Computed values

orthorhombic VRuIrPt in Pmmm, keeping the VFeIrPt lattice | WC | density of electronic states g(E) within roughly 0.2 eV on either side of the Fermi level 0.573 states/eV per atom | average band velocity magnitude at E_F 4.719 10⁵ m/s
rhombohedral Au3AgZn4 in R-3m, [0001]–[11-20] shear strain: +2.25% | r²SCAN | density of electronic states g(E) within roughly 0.2 eV on either side of the Fermi level 0.228 states/eV per atom | E_strained − E_unstrained 0.354 meV/atom | shear stress 0.373 GPa
tetragonal ZrNb2Al in P4/mmm | WC | density of electronic states g(E) within roughly 0.2 eV on either side of the Fermi level 0.969 states/eV per atom
hexagonal HfS in P63/mmc | GGA-PBEsol | density of electronic states g(E) within roughly 0.2 eV on either side of the Fermi level 0.294 states/eV per atom | average band velocity magnitude at E_F 5.058 10⁵ m/s | free-carrier plasma energy averaged over all directions 3.879 eV | bare in-plane plasma frequency ω_p,ab 3.854 eV | free-carrier plasma energy in the c direction 3.928 eV | mean ρ_0 × λ over crystal directions 20.13 10⁻¹⁶ Ω m²